Calculated properties

interstitial H in non-crystalline InGaZnO4, q = +1, hydroxyl, d(O–Zn) = 1.93, 2.17 Å, d(O–In) = 2.13 Å, d(H···O) = 1.81 Å to the next O; r2SCAN (remark: a learned potential made the glass; this method's wavenumbers just missed their lab check); harmonic ν(O-H): 3469 1/cm; O-H bond length: 0.979 Å; H Bader charge: 0.61 e
interstitial H in amorphous In-Ga-Zn oxide (In:Ga:Zn = 3:2:1), charge -1, as a hydroxyl whose O is bonded to Zn at 1.96 Å, In at 2.12 Å, with the next O 1.49 Å from H; r2SCAN (remark: a learned potential made the glass; this method's wavenumbers just missed their lab check); harmonic ν(O-H): 2560 1/cm; O-H bond length: 1.023 Å; H Bader charge: 0.61 e
H interstitial in amorphous In-Zn-O (In:Zn = 1:1), charge state q = +1, hydroxyl with r(O–Zn) = 2.03 Å, r(O–In) = 2.27, 2.36 Å and r(H···O) = 1.83 Å to the next O; r2SCAN (remark: a learned potential made the glass; this method's wavenumbers just missed their lab check); harmonic ν(O-H): 3343 1/cm; O-H bond length: 0.984 Å; H Bader charge: 0.60 e
H_i in a-In-Ga-Zn-O (In:Ga:Zn = 2:1:1), total charge +1, hydroxyl O with neighbours Zn (1.98 Å) and In (2.06 Å), 1.73 Å between H and the next O; r2SCAN (remark: a learned potential made the glass; this method's wavenumbers just missed their lab check); harmonic ν(O-H): 3277 1/cm; O-H bond length: 0.985 Å; H Bader charge: 0.60 e
H_i in a-In-Ga-Zn-O (In:Ga:Zn = 4:1:1), q = -1, O–H group with O–In = 2.15, 2.16 Å and H···O = 2.15 Å to the next O; r2SCAN (remark: a learned potential made the glass; this method's wavenumbers just missed their lab check); harmonic ν(O-H): 3522 1/cm; O-H bond length: 0.978 Å; H Bader charge: 0.61 e
H_i in a-In-Ga-Zn-O (In:Ga:Zn = 1:1:4), total charge +1, hydroxyl O with neighbours Zn (1.98 Å) and In (2.06 Å), 1.71 Å between H and the next O; r2SCAN (remark: a learned potential made the glass; this method's wavenumbers just missed their lab check); harmonic ν(O-H): 3268 1/cm; O-H bond length: 0.985 Å; H Bader charge: 0.60 e
interstitial H in amorphous In-Ga-Zn oxide (In:Ga:Zn = 1:2:1), charge +1, as a hydroxyl whose O is bonded to Ga at 1.88 Å, In at 2.21 Å, with the next O 1.65 Å from H; r2SCAN (remark: a learned potential made the glass; this method's wavenumbers just missed their lab check); harmonic ν(O-H): 3038 1/cm; O-H bond length: 1.000 Å; H Bader charge: 0.62 e
interstitial H in amorphous In-Ga-Zn oxide (In:Ga:Zn = 5:1:6), charge +1, as a hydroxyl whose O is bonded to Zn at 2.01 Å, In at 2.21 Å, In at 2.22 Å, with the next O 1.92 Å from H; r2SCAN (remark: a learned potential made the glass; this method's wavenumbers just missed their lab check); harmonic ν(O-H): 3372 1/cm; O-H bond length: 0.984 Å; H Bader charge: 0.61 e
interstitial H in amorphous Ga-Zn oxide (Ga:Zn = 2:1), charge +1, as a hydroxyl whose O is bonded to Ga at 1.89 Å, Ga at 2.14 Å, with the next O 1.99 Å from H; r2SCAN (remark: a learned potential made the glass; this method's wavenumbers just missed their lab check); harmonic ν(O-H): 3502 1/cm; O-H bond length: 0.979 Å; H Bader charge: 0.60 e
H interstitial in amorphous In-Zn-O (In:Zn = 1:3), charge state q = -1, hydroxyl with r(O–Zn) = 2.09 Å, r(O–In) = 2.24, 2.26 Å and r(H···O) = 1.77 Å to the next O; r2SCAN (remark: a learned potential made the glass; this method's wavenumbers just missed their lab check); harmonic ν(O-H): 3446 1/cm; O-H bond length: 0.976 Å; H Bader charge: 0.56 e